Computed values

Ir2CoAl4 in R-3m, No. 166 was studied in WC, where its calculated VBM–CBM gap equals 0.00 eV.